DFT results

Q: What does PBEsol ΔSCF on r2SCAN+rVV10 geometries give for an N atom (in NH; bonded to H, and to O of the surface; accepting an H bond from O) of reacted atomic N (turned into NH (with H from the slab, on O)) on α-cristobalite SiO2(101) with 4.9 single silanols per nm² (coverage 0.61 per nm²) (remark: its lab check passed, but had no case like this; other products may be lower; less sure, as electrons probably drifted into a level that the hole pulls down; about the mean of a spin-split line)?
A: The N 1s binding energy (referenced to the vacuum level of the adsorbate-free surface, calibrated to one measured line) is 406.75 eV.

Q: What does PBEsol ΔSCF on HSE06 geometries give for an N atom (bonded to 3 Si at 1.71 to 1.89 Å; 2.4 Å from the defect's centre; 1.1 Å into the amorphous SiO2 from the interface at the Si face (0001) of 4H-SiC) at interstitial H (charge -1; 2.1 Å into the amorphous SiO2 from the interface at the Si face (0001) of 4H-SiC) in a stack of nitrogen-containing SiO₂ on the ±(0001) surfaces of 4H-SiC (remark: atoms' shifts narrowly missed their lab check; one small model of the interface)?
A: The N 1s core-electron binding energy (CEBE) from the 4H-SiC VBM, with one-line calibration to experiment is 395.19 eV.

Q: What does PBEsol ΔSCF on r2SCAN+rVV10 geometries give for an N atom (in C4H12NSi; bonded to 2 C and Si, and to Hf of the surface) of the adsorbed product of the step O-H* + SiH2(NEt2)2 → O-SiH2(NEt2)* + HNEt2 on hydroxyl-covered monoclinic HfO₂(1̄11) with OH densities of 2.3 nm⁻² (terminal) and 2.3 nm⁻² (bridging) (coverage 0.76 per nm²) (remark: its lab check passed, but had no case like this; the product may have lower forms)?
A: The N 1s binding energy (referenced to the vacuum level of the adsorbate-free surface, calibrated to one measured line) is 403.87 eV.

Task: estimate the PBEsol ΔSCF on r2SCAN+rVV10 geometries result for an N atom (bonded to N and O, and to Cu of the surface) of intact adsorbed N2O on pristine Cu(100) (coverage 0.99 per nm²) (remark: at best metastable, as a reacted form is lower).
Answer: N 1s core-level binding energy (CLBE, Fermi-level reference, aligned to one measured peak) 399.95 eV

Task: estimate the HSE06 ΔSCF result for an added N atom (bonded to 1 In at 2.07 Å and 3 Hf at 2.12 to 2.23 Å; 1.6 Å into the amorphous HfO2 from the interface) at an O vacancy with 2 N in place of 2 O beside it (charge +6; 1.3 Å into the amorphous In2O3 from the interface) in a stack of a-HfO₂-coated a-In₂O₃ (remark: atoms' shifts narrowly missed their lab check; one small model of the interface; includes a wider rearrangement of the stack; an unsure alignment; atoms move off their sites).
Answer: N 1s core-electron binding energy (CEBE) relative to E_v of amorphous In₂O₃, after one-point calibration to experiment 394.01 eV

Task: estimate the r2SCAN ΔSCF on r2SCAN+rVV10 geometries result for a surface N atom (bonded to 3 Ti, and to Ta of the adsorbate; 0.2 Å above the adsorbate-free surface's top heavy atom) beside the adsorbed product of the step N-H* + Ta(NMe2)5 → N-Ta(NMe2)4* + HNMe2 on (111)-oriented TiN with one NH on every N site of the next growth layer (coverage 1.08 per nm²) (remark: its lab check passed, but had no case like this; an idealized termination; the product may have lower forms).
Answer: N 1s core-level binding energy (CLBE, Fermi-level reference, aligned to one measured peak) 396.46 eV, N 1s binding energy shift relative to the substrate peak -0.76 eV, N 1s BE shift from the substrate line (initial-state part only) -0.91 eV and screening component of the substrate-referenced nitrogen 1s binding-energy shift 0.15 eV

Task: estimate the PBEsol ΔSCF on r2SCAN+rVV10 geometries result for an N atom (in C2H6N; bonded to 2 C, and to Ge of the surface) of the adsorbed product of the step SiH(NMe2)3 → SiH(NMe2)2* + NMe2* on bare Ge(100) in the p(2×2) buckled-dimer reconstruction (coverage 0.78 per nm²) (remark: its lab check passed, but had no case like this; the product may have lower forms).
Answer: N 1s binding energy (referenced to the vacuum level of the adsorbate-free surface, calibrated to one measured line) 402.60 eV

Q: What does r2SCAN ΔSCF on HSE06 geometries give for an added N atom (bonded to 5 Al at 1.84 to 2.23 Å; 5.4 Å into the amorphous Al2O3 from the interface) at an O vacancy with added N (charge -1; 5.4 Å into the amorphous Al2O3 from the interface) in a stack of a-Al₂O₃-coated a-InGa₃Zn₂O₈ (remark: atoms' shifts narrowly missed their lab check; one small model of the interface; includes a wider rearrangement of the stack)?
A: The core-level N 1s binding energy (on a scale that puts the mean O 1s line of the amorphous Al2O3 at 531 eV, calibrated to one measured line of each element) is 396.16 eV.

Q: What does PBEsol ΔSCF on r2SCAN+rVV10 geometries give for an N atom (bonded to 2 C and Ti) of intact adsorbed Ti(NMe2)4 on clean β-Si₃N₄(0001) surface (coverage 0.67 per nm²) (remark: its lab check passed, but had no case like this; the surface is metastable, as it has a lower form; at best metastable, as a reacted form is lower; less sure, as electrons probably drifted into a level that the hole pulls down)?
A: The N 1s binding energy (referenced to the vacuum level of the adsorbate-free surface, calibrated to one measured line) is 405.03 eV and the N 1s binding energy shift relative to the substrate peak is 2.22 eV.

Task: estimate the PBEsol ΔSCF on r2SCAN+rVV10 geometries result for a surface N atom (bonded to 3 Ga, and to Mo of the adsorbate; 0.1 Å above the adsorbate-free surface's top heavy atom) beside intact adsorbed MoF6 on clean GaN(101̄0) surface (coverage 1.01 per nm²) (remark: its lab check passed, but had no case like this; less sure, as electrons probably drifted into a level that the hole pulls down).
Answer: N 1s binding energy (referenced to the vacuum level of the adsorbate-free surface, calibrated to one measured line) 402.86 eV and N 1s binding energy shift relative to the substrate peak 0.78 eV

Task: estimate the HSE06 ΔSCF on r2SCAN+rVV10 geometries result for an N atom (bonded to N) of intact adsorbed N2O on monoclinic ZrO₂(1̄11) hydroxylated to 4.5 bridged OH groups/nm² (coverage 0.75 per nm²) (remark: its lab check passed, but had no case like this; less sure, as electrons probably drifted into a level that the hole pulls down).
Answer: N 1s binding energy (referenced to the vacuum level of the adsorbate-free surface, calibrated to one measured line) 407.33 eV

Task: estimate the r2SCAN ΔSCF on r2SCAN+rVV10 geometries result for an N atom (bonded to 2 C and Hf, and to Al of the surface; one of 2 alike) of intact adsorbed Hf(NEtMe)4 on pristine Al(111) (coverage 0.69 per nm²) (remark: its lab check passed, but had no case like this).
Answer: N 1s core-level binding energy (CLBE, Fermi-level reference, aligned to one measured peak) 398.70 eV

Task: estimate the PBEsol ΔSCF on r2SCAN+rVV10 geometries result for an N atom (bonded to 2 C and Al, and to Ir of the surface; one of 2 alike) of intact adsorbed Al(NMe2)3 on pristine Ir(111) (coverage 0.98 per nm²) (remark: its lab check passed, but had no case like this).
Answer: N 1s core-level binding energy (CLBE, Fermi-level reference, aligned to one measured peak) 398.49 eV

Q: What does PBEsol ΔSCF on r2SCAN+rVV10 geometries give for an N atom (in C8H26N4Sn; bonded to 2 C and Sn) of reacted Sn(NMe2)4 (turned into C8H26N4Sn (with H2 from the slab, on Ge)) on Si₀.₅Ge₀.₅(100) passivated with OH on the Si end and H on the Ge end of every dimer, switching sides from one dimer to the next in the row (coverage 0.82 per nm²) (remark: its lab check passed, but had no case like this; one random arrangement of the alloy; other products may be lower)?
A: The N 1s binding energy (referenced to the vacuum level of the adsorbate-free surface, calibrated to one measured line) is 402.55 eV.

Task: estimate the HSE06 ΔSCF on r2SCAN+rVV10 geometries result for an N atom (in C2H6N; bonded to 2 C, and to Al of the surface) of reacted Sn(NMe2)4 (split into C4H12N2Sn (on Al and N), C2H6N (on Al and N) and C2H6N (on Al)) on bare AlN(10-10) (coverage 0.59 per nm²) (remark: its lab check passed, but had no case like this; other products may be lower).
Answer: N 1s binding energy (referenced to the vacuum level of the adsorbate-free surface, calibrated to one measured line) 402.65 eV and N 1s binding energy shift relative to the substrate peak 1.53 eV

Task: estimate the PBEsol ΔSCF on r2SCAN geometries result for an N atom (bonded to 5 Ti at 2.00 to 2.33 Å; 2.9 Å from the defect's centre; in the electrode's outer plane) at interstitial Cl (2.3 Å into the monoclinic ZrO2(010) from the electrode's outer plane) in a stack of metal-insulator-metal stack of monoclinic (010) ZrO₂ with (001) TiN electrodes and an additional oxygen dose of 5.5 × 10¹⁴ atoms/cm² (remark: atoms' shifts narrowly missed their lab check; one small model of the interface).
Answer: N 1s XPS peak position in binding energy (E_F = 0, calibrated to one measured peak) 396.58 eV, N 1s binding energy shift with respect to the average peak position within the electrode without the defect -0.82 eV, nitrogen 1s chemical shift excluding final-state screening, referred to the average photoemission line inside the electrode when the defect is not present -0.74 eV and final-state contribution to the N 1s core-level shift relative to the mean line inside the electrode without the defect -0.08 eV

Task: estimate the HSE06 ΔSCF on r2SCAN+rVV10 geometries result for an N atom (in C8H17Cu2N2; bonded to 2 C and Cu; one of 2 alike) of the adsorbed product of the step O-H* + [Cu(iPr-amd)]2 → O-Cu2(iPr-amd)* + HiPr-amd (iPr-amd = N,N'-diisopropylacetamidinato) on hydroxylated α-Al₂O₃(0001) (15.3 bridging OH/nm²) (coverage 0.73 per nm²) (remark: its lab check passed, but had no case like this; the product may have lower forms).
Answer: N 1s binding energy (referenced to the vacuum level of the adsorbate-free surface, calibrated to one measured line) 402.46 eV

Q: What does HSE06 ΔSCF give for an added N atom (bonded to 2 H at 1.01 to 1.02 Å and 1 Si at 1.73 Å; 0.7 Å into the amorphous HfO2 from the interface) at a Si dangling bond (backed by two Si and one O) with added NH2 (charge 0; 0.4 Å into the amorphous HfO2 from the interface) in a stack of HfO₂ layer on the (001) surface of silicon (remark: atoms' shifts narrowly missed their lab check; one small model of the interface)?
A: The Si-VBM-referenced N 1s binding energy E_b with single-line calibration to experiment is 397.66 eV.

Task: estimate the r2SCAN ΔSCF on r2SCAN+rVV10 geometries result for an N atom (in C8H26HfN4; bonded to 2 C and Hf; one of 2 alike) of reacted Hf(NMe2)4 (turned into C8H26HfN4 (with H2 from the slab, on O)) on hydroxylated β-Ga₂O₃(010) surface with 5.8 terminal and 5.8 bridging OH groups per nm² (coverage 0.73 per nm²) (remark: its lab check passed, but had no case like this; other products may be lower).
Answer: N 1s binding energy (referenced to the vacuum level of the adsorbate-free surface, calibrated to one measured line) 402.86 eV

Task: estimate the r2SCAN ΔSCF on r2SCAN+rVV10 geometries result for an N atom (bonded to 2 C and Ta; N-C 1.45 Å, N-Ta 1.94 Å; one of 2 alike) of intact adsorbed Ta(NMe2)5 on clean NiSi(010) slab (Miller indices referred to the Pnma cell with b shortest) (coverage 0.44 per nm²) (remark: its lab check passed, but had no case like this; the thin slab distorts; the surface is metastable, as it has a lower form; at best metastable, as a reacted form is lower; a charge-transfer final state, so the main line may lie higher).
Answer: N 1s core-level binding energy (CLBE, Fermi-level reference, aligned to one measured peak) 399.31 eV

Q: What does r2SCAN ΔSCF on r2SCAN+rVV10 geometries give for a surface N atom (bonded to 4 Ta, and to Si of the adsorbate; 0.3 Å above the adsorbate-free surface's top heavy atom) beside reacted SiH3Cl (split into SiH2 (on N and Ta), H (on Ta) and Cl (on Ta)) on distorted form of the adsorbate-free c-TaN(100) surface (coverage 0.65 per nm²) (remark: its lab check passed, but had no case like this; the thin slab distorts; the surface is metastable, as it has a lower form; the slab is probably too thin, so it may be 0.4 eV off; other products may be lower)?
A: The N 1s core-level binding energy (CLBE, Fermi-level reference, aligned to one measured peak) is 397.82 eV, the N 1s binding energy shift relative to the substrate peak is -0.61 eV, the N 1s BE shift from the substrate line (initial-state part only) is -0.85 eV and the screening component of the substrate-referenced nitrogen 1s binding-energy shift is 0.24 eV.

Q: What does r2SCAN ΔSCF on r2SCAN+rVV10 geometries give for a surface N atom (bonded to 2 H and Si, and to Si of the adsorbate; donating an H bond to N; 0.1 Å below the adsorbate-free surface's top heavy atom) beside intact adsorbed Si2Cl6 on Si(100)(2×1) with 0.5 ML NH₂ and 0.5 ML H paired on each dimer, with NH₂ confined to one side of the row (coverage 0.85 per nm²) (remark: its lab check passed, but had no case like this)?
A: The N 1s binding energy (referenced to the vacuum level of the adsorbate-free surface, calibrated to one measured line) is 403.79 eV.

Q: What does r2SCAN ΔSCF on r2SCAN+rVV10 geometries give for an N atom (in C2H6N; bonded to 2 C, and to 2 Ni of the surface) of the adsorbed product of the step Ti(NMe2)4 → Ti(NMe2)3* + NMe2* on pristine Ni(111) (coverage 1.20 per nm²) (remark: its lab check passed, but had no case like this; the product may have lower forms)?
A: The N 1s core-level binding energy (CLBE, Fermi-level reference, aligned to one measured peak) is 398.09 eV.

Q: What does HSE06 ΔSCF on r2SCAN+rVV10 geometries give for an N atom (bonded to 2 C and Ga; accepting an H bond from O) of intact adsorbed Ga(NMe2)3 on a-InGaZnO₄ with OH coverage of 6.9 nm⁻² (coverage 0.86 per nm²) (remark: its lab check passed, but had no case like this; one small patch, and a learned potential made the glass; the surface is metastable, as it has a lower form; a bond of the surface opens)?
A: The N 1s binding energy (referenced to the vacuum level of the adsorbate-free surface, calibrated to one measured line) is 403.41 eV.